First-principles data

PBEsol ΔSCF on r²SCAN+rVV10 geometries run on clean (1̄11) face of HfO₂ in the monoclinic phase, surface Hf atom (bonded to 6 O, and to O of the adsorbate; 1.1 Å below the adsorbate-free surface's top heavy atom) beside the adsorbed product of the step MoO2Cl2 → MoO2Cl* + Cl*, 0.76 nm⁻² coverage (remark: its lab check passed, but had no case like this; the product may have lower forms; less sure for a transition metal in a compound) finished: Hf 4f7/2 core-level shift with respect to the substrate line = -0.11 eV